Within HSE, YLaAl₂Si₂ (#164) is found to have an enthalpy of formation of -0.71 eV atom⁻¹.
Within PBEsol+D3(BJ), AgHg₂InS₄ (#8) (remark: doubtful: it includes the strain energy of another functional's geometry) is found to have an enthalpy of formation of -0.31 eV atom⁻¹.